{"compound": "Na3InP2O8", "space_group": "C2/m, monoclinic", "system": "He_i (q = 0) defect, pure-element reservoirs, 42-atom supercell", "method": "SevenNet-0 (machine-learned potential)", "formation enthalpy [eV]": 0.62}
{"compound": "Gd2ZnO4", "space_group": "C2/m, monoclinic", "system": "V_Gd (q = 0) defect (site 2 of 2), pure-element reservoirs, 28-atom supercell", "method": "r²SCAN", "remark": "doubtful: the cell isn't fully relaxed", "formation enthalpy [eV]": 13.94}